First-principles data

We ran PBEsol on Ca3O4Sr (R-3m) and found that its elastic stiffness c13 is 62.38 GPa, its elastic stiffness c33 is 205.0 GPa and its elastic stiffness c44 is 76.33 GPa.
We ran PBE on SnSi5C6 (P31m) and found that its elastic stiffness c13 is 54.94 GPa, its elastic stiffness c33 is 480.2 GPa, its elastic stiffness c44 is 131.8 GPa, its Hill-averaged Poisson ratio is 0.180, its Vickers hardness predicted by an empirical model is 24.12 GPa and its longitudinal wave velocity of the polycrystalline aggregate is 10.08 km s⁻¹.
We ran r2SCAN+rVV10 on AsClTi (P3m1) and found that its elastic stiffness c13 is 8.96 GPa, its elastic stiffness c33 is 36.63 GPa and its elastic stiffness c44 is 9.69 GPa.
We ran PBEsol on CdS5Zn4 (R3m) and found that its elastic stiffness c13 is 46.71 GPa, its elastic stiffness c33 is 139.5 GPa and its elastic stiffness c44 is 24.26 GPa.
We ran PBE on Li2NbBiO6 (R-3) and found that its elastic stiffness c13 is 83.97 GPa, its elastic stiffness c33 is 191.0 GPa, its elastic stiffness c44 is 86.12 GPa, its Hill-averaged Poisson ratio is 0.241, its longitudinal wave velocity of the polycrystalline aggregate is 6.069 km s⁻¹ and its polycrystalline transverse sound velocity is 3.545 km s⁻¹.
When C2HfSi (P63mc) is calculated with PBEsol, the elastic stiffness c13 is 127.7 GPa, the elastic stiffness c33 is 267.7 GPa and the elastic stiffness c44 is 29.91 GPa.
When MoSeTe (R3m) is calculated with PBE+D3(BJ), the elastic stiffness c13 is 21.11 GPa, the elastic stiffness c33 is 61.48 GPa, the elastic stiffness c44 is 23.91 GPa and the Hill-averaged Poisson ratio is 0.217.
We ran PBEsol on GeSiW (I4mm) and found that its elastic stiffness c13 is 103.2 GPa, its elastic stiffness c33 is 458.5 GPa and its elastic stiffness c44 is 177.8 GPa.
We ran PBEsol on AlGaNiPd (P4mm) and found that its elastic stiffness c13 is 157.2 GPa, its elastic stiffness c33 is 201.2 GPa, its elastic stiffness c44 is 86.76 GPa, its Hill-averaged Poisson ratio is 0.360, its longitudinal wave velocity of the polycrystalline aggregate is 5.379 km s⁻¹ and its polycrystalline transverse sound velocity is 2.515 km s⁻¹.
We ran PBEsol on InVC2 (R3m) and found that its elastic stiffness c13 is 90.98 GPa, its elastic stiffness c33 is 248.1 GPa and its elastic stiffness c44 is 33.65 GPa.
When AlBi2O6Sc (R3) is calculated with PBEsol, the elastic stiffness c13 is 56.13 GPa, the elastic stiffness c33 is 169.5 GPa and the elastic stiffness c44 is 56.33 GPa.
When InN4ScY2 (R-3m) is calculated with PBE, the elastic stiffness c13 is 83.96 GPa, the elastic stiffness c33 is 324.6 GPa, the elastic stiffness c44 is 85.29 GPa, the Hill-averaged Poisson ratio is 0.251, the longitudinal wave velocity of the polycrystalline aggregate is 7.048 km s⁻¹ and the polycrystalline transverse sound velocity is 4.065 km s⁻¹.